{"compound": "ordered PbGe0.5Si0.5O4", "space_group": "No. 12", "method": "BEEF-vdW", "ΔHf [eV per atom]": -1.34}
{"compound": "Sc2Ti2BiSb", "space_group": "No. 107", "method": "DFT-HSE06", "remark": "without LO-TO splitting", "highest Γ-point phonon frequency [cm⁻¹]": 263}
{"compound": "Mo5Si", "space_group": "Cmmm", "method": "RPA@r²SCAN", "ΔHf [eV per atom]": -0.03}
{"compound": "Cu3CdZn2O6", "space_group": "No. 156", "method": "DFT-r2SCAN", "lowest zone-centre optic mode frequency (negative when imaginary) [cm⁻¹]": -28.69}
{"compound": "Ag5In", "space_group": "No. 189", "method": "DFT-HSE06", "lowest zone-centre optic mode frequency (negative when imaginary) [cm⁻¹]": 65.06}
{"compound": "RbAgO2", "space_group": "No. 47", "method": "SevenNet-l3i5+D3(BJ) (machine-learned potential)", "V/N [Å³/atom]": 17.8}
{"compound": "CaSF6", "space_group": "No. 5", "method": "DFT (LDA)", "calculated direct band gap [eV]": 4.557}
{"compound": "HfPdNiCu", "space_group": "Pmmm", "method": "PET-OMat-S (machine-learned potential)", "shear modulus (VRH average) [GPa]": 38.84, "modulus of elasticity (Hill average) [GPa]": 107.8, "VRH Poisson's ratio": 0.388, "longitudinal sound speed in the polycrystalline material [km s⁻¹]": 4.282, "shear sound speed (polycrystalline) [km s⁻¹]": 1.831, "θD^el [K]": 252.1}
{"compound": "Hf2TiRu3Fe3Pb3", "space_group": "Imm2", "method": "DFT-PBEsol", "θD^el [K]": 345.4}
{"compound": "Ba2LaTaSe6", "space_group": "No. 148", "method": "DFT-HSE06", "calculated band gap Eg [eV]": 1.39}
{"compound": "SnBiSe3", "space_group": "No. 148", "method": "rVV10", "B0 [GPa]": 31}
{"compound": "BeZnCd4S6", "space_group": "No. 8", "method": "WC", "remark": "doubtful: it includes the strain energy of another functional's geometry", "ΔHf [eV per atom]": -0.72}